DFT results

Compound  Symmetry  System  Method  Remark  Result  measured
orthorhombic PdInSn  Amm2  -  DFT-PBEsol  -  formation energy -0.34 eV/atom  -
Rb2AgSbCl6  Fm-3m  -1.2% biaxial strain in the (111) plane  DFT-PBEsol  -  volume 28.7 Å³/atom  -
orthorhombic Ti2VMn2Zn3  Amm2  -  MACE-MPA-0 (machine-learned potential)  -  formation energy -0.08 eV/atom  -
Cs2Au2I3Cl3  Fmm2  -1.2% uniaxial strain along [001]  DFT-PBE  doubtful  energy relative to the unstrained cell 0.316 meV/atom  -
orthorhombic titanium orthosilicate  Cmmm  in the GeSiO4 lattice  hybrid DFT (HSE06)  -  calculated smallest direct gap 2.784 eV  -
rutile tin dioxide  -  -  DFT (LDA)  -  calculated band gap 1.09 eV  band gap = 3.5 eV (approximate)
tetragonal ordered MgS0.25Se0.25Te0.5  I4/mmm  -  DFT-PBE  -  energy relative to the P4/mmm order -38.27 meV/atom  -
LiRhAl2  Fm-3m  -  DFT-PBE  -  density of states within about 0.2 eV of the Fermi level 0.378 states/eV per atom; mean Fermi velocity 8.116 10⁵ m/s; shear modulus (Hill average) 59.11 GPa; Young's modulus (Hill average) 152.1 GPa; elastic constant C11 153.3 GPa; elastic constant C12 101.1 GPa  -
orthorhombic PbGePBr  Pmn21  biaxially strained by -1% in the (010) plane  DFT (LDA)  -  calculated band gap 0.29 eV  -
FeNiF4  Cmmm  -  DFT-PBEsol  -  formation energy -1.75 eV/atom  -
stage-2 lithiated graphite (LiC12)  -  -  vdW-DF-cx  -  density of states within about 0.4 eV of the Fermi level 0.125 states/eV per atom  -
InGaN2  I-42d  -  GFN1-xTB (tight binding)  -  volume 14.8 Å³/atom  -